With DD-r2SCAN, we obtain for the $\mathrm{Ge_{Si}}$–$\mathrm{H_{i}}$ complex in β-Si$_3$N$_4$ (P6$_3$/m, hexagonal) (charge-state-specific ground-state geometry) (remark: not checked against measurements) an ε(+/-) − E$_v$ of 3.61 eV, a rate of change with pressure of E$_T$ − E$_V$ for the (+1/-1) level of 0 meV/GPa and a pressure coefficient of the depth of the (+1/-1) charge transition level below the conduction band edge of 14 meV/GPa.

With dielectric-dependent range-separated hybrid r2SCAN, we obtain for W-site Ru in free-standing 2H-WSe$_2$ single layer (remark: a charge is only barely stable; such values missed their lab check) an ε(2+/+) − E$_v$ of 0.09 eV, an E$_c$ − ε(2+/+) of 2.48 eV and a (+2/+1) charge transition level relative to the vacuum level of -5.67 eV.

Calculations on Ru on Sc's site in ScAl7N8 (Cm) (an ordered alloy) with r2SCAN with HSE06 band edges (remark: less sure for a partly filled d or f shell; the host's gap may be too narrow) yield an ε(-/2-) − E$_v$ of 4.41 eV and an E$_c$ − ε(-/2-) of 0.94 eV.

With DD-RSH-CAM, we obtain for the point defect $\mathrm{Y_{Mo}}$ in 2H-MoS$_2$ (remark: a charge may not be stable; this method missed its lab check) an ε(2-/3-) − E$_v$ of 1.45 eV and an E$_c$ − ε(2-/3-) of 0.02 eV.

With HSE06 hybrid DFT, we obtain for O on S's site in free-standing monolayer PdS2 (pentagonal) (remark: such values missed their lab check) an ε(+/0) − E$_v$ of -0.18 eV, an E$_c$ − ε(+/0) of 2.36 eV, a (+1/0) charge transition level relative to the vacuum level of -6.38 eV, an ε(0/-) − E$_v$ of 2.44 eV, an E$_c$ − ε(0/-) of -0.25 eV and a (0/-1) charge transition level relative to the vacuum level of -3.76 eV.

Calculations on the point defect $\mathrm{Ru_{i}}$ in BN (F-43m, cubic) with HSE06 hybrid DFT (remark: a lower state may be missing; less sure for a partly filled d or f shell; a charge may not be stable; the host's gap may be too narrow; this method missed its lab check) yield an ε(2+/+) − E$_v$ of 3.63 eV and an E$_c$ − ε(2+/+) of 2.16 eV.

With DD-RSH-CAM + a hydrogenic model with r2SCAN's band mass, we obtain for the point defect $\mathrm{Li_{i}}$ in GaN (remark: a lower state may be missing; this method missed its lab check) an ε(+/0) − E$_v$ of 3.61 eV and an E$_c$ − ε(+/0) of 0.03 eV.

With HISS, we obtain for Ir on Ga's site in InGaZnO4 (P2/m) (with its cations ordered, net spin 0 μB at charge +2 and 1 μB at charge +1) (remark: this method missed its lab check) an ε(2+/+) − E$_v$ of 1.69 eV and an E$_c$ − ε(2+/+) of 2.35 eV.

With rev-vdW-DF2, we obtain for a vacancy of Sn in free-standing monolayer SnSe (puckered) (remark: such values missed their lab check) an ε(0/2-) − E$_v$ of 0.22 eV, an E$_c$ − ε(0/2-) of 0.79 eV and a (0/-2) charge transition level relative to the vacuum level of -4.31 eV.

With r2SCAN with HSE06 band edges, we obtain for interstitial Ru in B-Nb2O5 (C2/c) (remark: a lower state may be missing; less sure for a partly filled d or f shell; a charge may not be stable; the host's gap is unsure) an ε(3+/2+) − E$_v$ of 2.15 eV and an E$_c$ − ε(3+/2+) of 1.91 eV.

With r2SCAN meta-GGA, we obtain for the $\mathrm{Al_{C}}$–$\mathrm{O_{C}}$ complex in C (Fd-3m, cubic) (charge-state-specific ground-state geometry) an ε(0/-) − E$_v$ of 2.54 eV, a rate of change with pressure of E$_T$ − E$_V$ for the (0/-1) level of -2 meV/GPa and a pressure coefficient of the depth of the (0/-1) charge transition level below the conduction band edge of 7 meV/GPa.

With G0W0 from r2SCAN + r2SCAN+rVV10 relaxation energies, we obtain for the point defect $\mathrm{W_{Ge}}$ in cristobalite-like GeSe$_2$ (I-42d, tetragonal) (remark: spin-orbit coupling matters here, and is left out; less sure for a partly filled d or f shell; not converged with the cell's size; not checked against measurements) an ε(+/0) − E$_v$ of 1.17 eV and an ε(0/2-) − E$_v$ of 1.98 eV.

Calculations on Cr_Hf in free-standing monolayer 1T-HfSe$_2$ with r2SCAN+rVV10+SOC (remark: a shallow level, mostly set by the cell's size; depends on the cell's size; such values missed their lab check) yield an ε(0/-) − E$_v$ of 0.18 eV, an E$_c$ − ε(0/-) of 0.60 eV and a (0/-1) charge transition level relative to the vacuum level of -5.54 eV.

Calculations on the point defect $\mathrm{O_{i}}$ in Si$_2$CN$_4$ (Aea2, orthorhombic) with HSE06 hybrid DFT (remark: a lower state may be missing; the host's gap may be too narrow; this method missed its lab check) yield an ε(0/2-) − E$_v$ of 2.89 eV and an E$_c$ − ε(0/2-) of 2.93 eV.

Calculations on the point defect $\mathrm{Na_{Sn}}$ in rutile SnO$_2$ with r2SCAN with HSE06 band edges + a polaron self-interaction correction (remark: an unsure finite-size correction; the host's gap may be too narrow; the carriers probably lie mostly on the host's atoms) yield an ε(2-/3-) − E$_v$ of 2.10 eV and an E$_c$ − ε(2-/3-) of 0.75 eV.

With HSE06 hybrid DFT, we obtain for the point defect $\mathrm{Ru_{i}}$ in cubic CeO$_2$ (remark: a lower state may be missing; less sure for a partly filled d or f shell; r2SCAN misplaces the host's 4f levels; a charge may not be stable; the host's gap may be too narrow; this method missed its lab check) an ε(4+/3+) − E$_v$ of 2.10 eV, an E$_c$ − ε(4+/3+) of 1.53 eV, an ε(3+/2+) − E$_v$ of 2.23 eV and an E$_c$ − ε(3+/2+) of 1.40 eV.

With HSE06 hybrid DFT, we obtain for free-standing 2H-WS$_2$ ML with Fe at one W site and an H atom adsorbed beside it (remark: such values missed their lab check) an ε(+/0) − E$_v$ of 0.44 eV, an E$_c$ − ε(+/0) of 1.92 eV, a (+1/0) charge transition level relative to the vacuum level of -5.67 eV, an ε(0/-) − E$_v$ of 1.43 eV, an E$_c$ − ε(0/-) of 0.93 eV and a (0/-1) charge transition level relative to the vacuum level of -4.68 eV.

Calculations on the point defect $\mathrm{Mg_{Hf}}$ in ordered Hf$_{0.5}$Zr$_{0.5}$O$_2$ (Pc, monoclinic) (spin magnetic moments of 1 and 0 μB in charge states -1 and -2, respectively) with HSE06 hybrid DFT (remark: one charge is never the lowest (negative U)) yield an ε(-/2-) − E$_v$ of 1.09 eV and an E$_c$ − ε(-/2-) of 4.53 eV.

Calculations on the point defect $\mathrm{Ar_{i}}$ in HfO$_2$ (Pca2$_1$, orthorhombic) with HSE06 hybrid DFT (remark: the carriers may be the host's own; a lower state may be missing; the host's gap may be too narrow; this method missed its lab check) yield an ε(0/2-) − E$_v$ of 5.07 eV and an E$_c$ − ε(0/2-) of 1.00 eV.

Calculations on the point defect $\mathrm{Ba_{Ga}}$ in CuAu-ordered Ga$_{0.5}$Al$_{0.5}$As (ordered alloy) with r2SCAN with HSE06 band edges (remark: this method missed its lab check) yield an ε(0/-) − E$_v$ of 0.73 eV and an E$_c$ − ε(0/-) of 1.12 eV.

With r2SCAN with HSE06 band edges + a hydrogenic model with r2SCAN's band mass, we obtain for the point defect $\mathrm{La_{Zn}}$ in ZnSe (remark: less sure for a partly filled d or f shell; the host's gap may be too narrow; this method missed its lab check) an ε(+/0) − E$_v$ of 2.40 eV and an E$_c$ − ε(+/0) of 0.02 eV.

In the lab, Si (Fd-3m) shows a defect level above the valence band of 0.5 eV (for Cd, acceptor, substitutional) and a defect level below the conduction band of 0.45 eV (for Cd, acceptor). With HSE06 hybrid DFT, we obtain for the point defect $\mathrm{Cd_{Si}}$ in Si an ε(+/0) − E$_v$ of 0.19 eV, an E$_c$ − ε(+/0) of 0.95 eV, an ε(0/-) − E$_v$ of 0.51 eV and an E$_c$ − ε(0/-) of 0.64 eV.

Calculations on C on Si's site next to interstitial H in 4H-SiC (P63mc) (on the hexagonal site of Si, net spin 0 μB at charge +1 and 1 μB at charge 0, in a metastable form at charge +1) with r2SCAN meta-GGA (remark: this method missed its lab check) yield an ε(+/0) − E$_v$ of 1.06 eV and an E$_c$ − ε(+/0) of 1.55 eV.

Calculations on As on Ga's site in zinc-blende GaSb (F-43m) with DD-RSH-CAM (remark: an unsure finite-size correction; a charge may not be stable; spin-orbit coupling matters here, and is left out) yield an ε(2+/+) − E$_v$ of 0.08 eV and an E$_c$ − ε(2+/+) of 0.93 eV.

With HSE06 hybrid DFT, we obtain for C on Se's site in wurtzite CdSe (P63mc) (remark: spin-orbit coupling matters here, and is left out) an ε(2+/0) − E$_v$ of 0.53 eV, an E$_c$ − ε(2+/0) of 1.06 eV, an ε(0/-) − E$_v$ of 0.73 eV and an E$_c$ − ε(0/-) of 0.86 eV.

With r2SCAN meta-GGA, we obtain for the point defect $\mathrm{V_{Al}}$ in AlN (spin magnetic moments of 2 and 1 μB in charge states -1 and -2, respectively) (remark: this method missed its lab check) an ε(-/2-) − E$_v$ of 1.92 eV and an E$_c$ − ε(-/2-) of 2.98 eV.

Calculations on the point defect $\mathrm{H_{S}}$ in cubic CdS (F-43m, cubic) with r2SCAN with HSE06 band edges + a hydrogenic model with r2SCAN's band mass (remark: this method missed its lab check) yield an ε(+/0) − E$_v$ of 2.08 eV and an E$_c$ − ε(+/0) of 0.03 eV.

With r2SCAN with HSE06 band edges, we obtain for the point defect $\mathrm{Cl_{i}}$ in alpha-Ga$_2$O$_3$ (remark: a lower state may be missing; an unsure finite-size correction; the host's gap may be too narrow) an ε(5+/3+) − E$_v$ of 1.08 eV and an E$_c$ − ε(5+/3+) of 3.55 eV.

With r2SCAN with HSE06 band edges, we obtain for the point defect $\mathrm{Rh_{Zr}}$ in tetragonal ZrO$_2$ (remark: less sure for a partly filled d or f shell; an unsure finite-size correction; the host's gap may be too narrow) an ε(7+/6+) − E$_v$ of 0.72 eV and an E$_c$ − ε(7+/6+) of 4.99 eV.

With G0W0 from r2SCAN + r2SCAN relaxation energies, we obtain for Ir on Ge's site in GeSi3 (P-4m2) (an ordered alloy) (remark: spin-orbit coupling matters here, and is left out; less sure for a partly filled d or f shell; a charge may not be stable; not converged with the cell's size; not checked against measurements) an ε(0/-) − E$_v$ of 0.89 eV.

With HSE06 on r2SCAN geometries, we obtain for interstitial Sc in amorphous Al$_2$O$_3$ (mean over the most stable site of each cell) (remark: not checked against measurements; a learned potential made the glass; charge or spin leaves the guest in some cells; an electronic state is unsure) an ε(+/0) − E$_v$ of 5.27 eV.

Calculations on an excess Al atom dissolved in porous OSG (SiCOH) at two methyl groups per three Si (mean over the most stable site of each cell) with r2SCAN+rVV10 on r2SCAN geometries (remark: not checked against measurements; the glass is a bond-switching model) yield an ε(2+/+) − E$_v$ of 0.33 eV and an ε(+/0) − E$_v$ of 4.49 eV.